First-principles data

## D023 Al3Zr in I4/mmm
r²SCAN + Boltzmann transport with electron-phonon scattering results
remark: this method missed its lab check
ρ$_{ph}$ along the a axis at 295 K: 8.36 μΩ cm
ρ$_c$(295 K), phonon-limited: 16.4 μΩ cm
electron-phonon resistivity ρ$_e$-ph at 295 K (inverse of the orientationally averaged conductivity): 9.99 μΩ cm
λ$_{mfp}$ at 295 K, from ρλ/ρ$_e$-ph: 19.1 nm

## H interstitial in an amorphous In-Zn mixed oxide (In:Zn = 1:1 by moles of metal), 162-atom supercell, sample 4
r²SCAN + transition-state theory results
remark: a learned potential made the glass; the activation energy is too high, to judge by measurements; corrected for the glass's own relaxation
log10(D [cm²/s]) (q = +1, T = 100 °C): -21.4
log10(D [cm²/s]) (q = +1, T = 200 °C): -17.3
log10(D [cm²/s]) (q = +1, T = 300 °C): -14.6
log10(D [cm²/s]) (q = +1, T = 400 °C): -12.7

## cubic Mo in Im$\bar{3}$m, W impurity on the (110) surface, W adsorbed on the terrace of unreconstructed stepped (5 4 $\bar{1}$), with 11.5 Å terraces and step edges parallel to [1$\bar{1}$1], one adatom every 8.1 Å along the step direction
RPBE on rescaled PBEsol geometries results
local magnetic moment on W: 0.0 μB

## adsorbate-free In$_2$O$_3$(111) in the bixbyite structure, surface In atom (bonded to 5 O, and to Cl of the adsorbate; 0.9 Å below the adsorbate-free surface's top heavy atom; one of 2 alike) beside reacted MoO2Cl2 (split into ClMoO2 (on In and O) and Cl (on In)), surface coverage 0.56 nm⁻²
r²SCAN ΔSCF on r²SCAN+rVV10 geometries results
remark: its lab check passed, but had no case like this; its calibration, in a metal, may not carry over; other products may be lower
BE(In 3d5/2) relative to E$_{vac}$ of the surface prior to adsorption (single-line experimental calibration): 449.38 eV

## hcp Ti, diffusion of the Zn$_{\mathrm{Ti}}$-V$_{\mathrm{Ti}}$ complex, path: the lowest for long-range travel within one plane
GGA-PBEsol results
remark: a rival form or path lies close; this method missed its lab check
lowest eigenvalue of the saddle-point elastic dipole tensor relative to the orientation-averaged ground state (positive for lattice expansion): -2.9 eV
middle eigenvalue of ΔP = P$_{saddle}$ − ⟨P$_{ground}$ state⟩, with ⟨ ⟩ the average over orientations (positive for lattice expansion): -1.4 eV
largest principal value of the saddle-point elastic dipole tensor relative to the orientationally averaged ground-state dipole tensor (positive for lattice expansion): 8.2 eV

## Si-I, vanadium in an interstitial position, charge +1, spin 2, about D2d symmetry, nucleus: Si with 4 Si at 2.33 to 2.41 Å and 1 V at 2.48 Å, 2.48 Å from the atom with the most spin, mean of 4 alike
HSE results
remark: the ground state is unsure; the isotropic part lacks core polarization
²⁹Si A-tensor principal component of least magnitude: 7.51 MHz
²⁹Si A-tensor principal component of second-largest magnitude: 11.7 MHz
silicon-29 hyperfine interaction along the principal axis of strongest coupling: 13.3 MHz

## La-doped rutile TiO$_2$ with 2 La replacing Ti and 2 interstitial H per 8 formula units, lowest arrangement found, stress-free, space group P-1, the ideal rutile cell's axes a ≤ b, single domain at 0 K and fixed strain
r²SCAN+rVV10 with PBEsol's Born charges and ε∞ results
remark: this method missed its lab check; the rutile cell is probably only metastable; the rutile cell is partly reconstructed; functionals disagree over twofold along one direction; functionals disagree on whether it's polar; undoped rutile TiO2 comes out much too soft
mean zero-frequency dielectric permittivity ε(0): 71.2
ε$_s$ along a: 39.0
static relative permittivity along the b axis: 48.6
static dielectric constant along c: 126

## bare TiN(100), reaction RuO4 → RuO3* + O* at a full inhibitor layer of bis(dimethylamino)dimethylsilane (bound by SiMe2(NMe2)2 → SiC4H12N* + C2H6N*; 1.1 per nm²), less one molecule per cell,, 1.78 nm² cell, gas at 10 Pa
transition-state theory on r²SCAN+rVV10 results
remark: not checked against measurements; from a constrained structure, not a true saddle; its electronic state is in doubt; other bonds change too; with estimated vibrations
log10 of the reverse rate constant in s⁻¹ at 250 °C: -3.0
log10 of the fraction of impinging molecules that react at 250 °C: 0.0

## cubic Ni in Fm$\bar{3}$m, O in an interstitial position, ferromagnetic phase, O$_2$ pressure of 1 bar, in the absence of compound formation
r²SCAN on rescaled RPBE geometries results
remark: the same calculation in RPBE missed its lab check on heats of solution; this functional tends to overestimate metals' moments
base-10 logarithm of the solid solubility of oxygen at 100 °C in atoms per matrix atom: -13.6
base-10 logarithm of the solid solubility of oxygen at 400 °C in atoms per matrix atom: -9.6
base-10 logarithm of the solid solubility of oxygen at 800 °C in atoms per matrix atom: -7.7

## hexagonal Zr$_5$Sn$_3$C (zirconium tin carbide) in P6$_3$/mcm, r2SCAN-optimized geometry
PBEsol + Boltzmann transport with a constant mean free path results
remark: the same calculation in r2SCAN missed its lab check; so anisotropic that a polycrystal's value can lie far from the mean
initial slope dρ_H/dB of the ordinary Hall resistivity for B ∥ a at 295 K (negative if electron-like): -1.80 ×10⁻¹⁰ m³/C
weak-field ordinary Hall constant at 295 K for a c-axis field (positive if hole-like): -8.44 ×10⁻¹⁰ m³/C
direction-averaged ordinary low-field Hall coefficient R$_H$ at 295 K (negative for electrons): -4.02 ×10⁻¹⁰ m³/C

## TiH$_3$Cl → TiH$_3$ + Cl (gas phase)
r²SCAN-D4//ωB97X-D3(BJ) results
remark: not checked against measurements
bond dissociation energy D_0: 4.69 eV

## wurtzite-structure AlN containing 25 at.% zinc and 25 at.% silicon relative to total cations, 0 GPa, Al$_{24}$Zn$_{12}$Si$_{12}$N$_{48}$ quasirandom supercell, single configuration
HSE results
longitudinal sound velocity v$_{33}$^D: 10.00 km/s

## the aqueous cleavage of the Si-N bond of Si(CH3)(OH)2-NHSiH3 (a cluster model of SiCN) by OH⁻, 3 further explicit waters, etchant at 1 mol/L, associative path
ωB97M-V/SMD//B3LYP-D4 results
remark: this method missed its lab check
reactant complex (RC) electronic energy relative to infinitely separated reactants: -75.7 kJ mol⁻¹
electronic energy of the Si–O bond-forming first transition state with respect to the separated reactants: -20.9 kJ mol⁻¹
electronic energy of the adduct intermediate relative to the separated reactants: -52.7 kJ mol⁻¹
electronic energy of TS2 (Si-N bond cleavage and H transfer) relative to the separated reactants: -11.8 kJ mol⁻¹
product complex (PC) electronic energy relative to infinitely separated reactants: -101.4 kJ mol⁻¹

## gas-phase dissociative ionization e⁻ + TiCl4(SMe2) → TiCl3(SMe2)⁺ + Cl + 2 e⁻
ωB97M-V//ωB97X-D3(BJ) results
remark: not checked against measurements
thermodynamic threshold (T = 0 K): 10.45 eV

## amorphous In-Ga-Zn-O (In:Ga:Zn = 1:2:1), metal atom (of those within 4 Å) whose 1s level changes most at an O vacancy (charge +2)
LAK ΔSCF on r²SCAN geometries results
remark: not checked against measurements; a learned potential made the glass; some sites include a lasting rearrangement of the glass
1σ of the Ga 2p CLS (N = 7 sites with Ga as that atom): 0.33 eV
1σ of the In 3d CLS (N = 4 sites with In as that atom): 0.43 eV
1σ of the Zn 2p CLS (N = 5 sites with Zn as that atom): 0.47 eV

## coherently strained Ir film on bare TaC(100), 2 atomic layers
r²SCAN+rVV10 results
work function Φ: 5.69 eV
min. distance, first deposited layer to substrate carbon atoms: 2.00 Å
q$_{Bader}$ per atom (first layer): -0.08 e
size of the outermost atomic layer's Hirshfeld spin moment, per atom: 0.00 μB
top-layer ε$_d$ relative to E$_F$: -1.94 eV

## N adatom on Si-terminated tetragonal WSi$_2$(112)
r²SCAN+rVV10//rev-vdW-DF2 results
remark: the same calculation in rev-vdW-DF2 missed its lab check
formation energy ΔE$_f$ with respect to gaseous NH$_3$ and H$_2$: -0.04 eV

## neutral aqueous hydrolysis of Si(SiH$_3$)$_2$(OH)–GeH$_3$ (a cluster mimicking SiGe) at the Si–Ge bond, extra explicit H2O: 3, medium: pure water, mechanism: direct with no adduct
PBE0-D3(BJ)/SMD//B3LYP-D4 results
remark: this method missed its lab check; ωB97M-V's barriers for Ge and SiGe are far above those from measured etch rates
effective activation Gibbs energy at 25 °C (maximum rise above the lowest preceding minimum, reactants included): 73.4 kJ mol⁻¹
log10 of the per-bond transition state theory rate in s⁻¹ at 25 °C in pure H2O: -0.1

## wurtzite-phase ZnO (0001) layer between two grounded Nb-terminated NbN (111) contacts, 8 cation layers thick, rock-salt NbN strained to match the film, single domain
RPBE on r²SCAN+rVV10 geometries results
remark: the same calculation in HSE06 missed its lab check; an interface reacted; carriers spilled into the film in r2SCAN+rVV10, so barriers and fields reflect a pinned band edge, not the interface
electron Schottky barrier height with polarization pointing away from the interface: -1.00 eV
electron barrier Φ$_e$ at the interface with positive bound polarization charge: -0.18 eV
depth of the valence-band maximum below the electrode Fermi level (P away from the interface): 1.91 eV
p-type SBH (polarization into the interface): 1.09 eV

## LaIn3 in Pm-3m, r2SCAN structure
r²SCAN + spin-orbit coupling + Boltzmann transport with a constant relaxation time results
remark: the same calculation in r2SCAN missed its lab check on Hall coefficients for a constant mean free path; the mean Hall coefficient's sign depends on the scattering that is assumed
initial slope dρ_H/dB of the ordinary Hall resistivity at 295 K (negative if electron-like): -3.43 ×10⁻¹⁰ m³/C

## amorphous In-Ga-Zn-O (In:Ga:Zn = 4:1:1), In atom (bonded to 5 O; 2.12 Å from the defect) at an O vacancy holding one H (charge +1; as H on metal; the missing O was bonded to 4 In; nearest metals In at 2.0 Å, In at 2.1 Å, In at 2.2 Å, In at 2.8 Å and In at 3.7 Å)
LAK on r²SCAN geometries results
remark: such values missed their lab check, which had only other elements; a learned potential made the glass
indium-115 quadrupolar coupling C_Q: -232 MHz

## bond scission of adsorbed HCN that gives CN* and H* on tungsten (110)
r²SCAN+rVV10//rev-vdW-DF2 results
remark: not checked against measurements
reaction energy for separately adsorbed reactants and products: -0.16 eV

## aqueous conversion of [Zn(C3H10N2)(H2O)4]²⁺ (octahedral, singlet, ligand bound by 2 amine N) to [Zn(C3H10N2)(H2O)3]²⁺ (trigonal bipyramidal, singlet, ligand bound by 2 amine N), balanced by liquid water; ligand, in any protonation state: 1,3-diaminopropane
LC-ωPBE-D3(BJ)/SMD//B3LYP-D4 with no outer waters results
remark: not checked against measurements
standard Gibbs free energy change at 25 °C: -5.4 kJ mol⁻¹

## gaseous GeMe2Br2⁻, doublet, anion of: dibromodimethylgermane
ωB97X-D3(BJ) results
center-to-ligand Ge-C separation: 1.975 Å
center-to-ligand Ge-Br separation: 2.584 Å
Br–Ge–Br interatomic angle: 157 degrees
bond angle ∠(Br–Ge–C): 97 degrees
C–Ge–C interatomic angle: 107 degrees